Calculated properties

r2SCAN+rVV10 predicts that trigonal calcium cadmium selenide (Ca2CdSe3) in P3m1, #156 has a volume of 32.6 Å³ per atom.
r²SCAN predicts that hexagonal manganese iron germanide (Mn3Fe2Ge3) in P63/mcm, #193 has a volume of 13.7 Å³ per atom.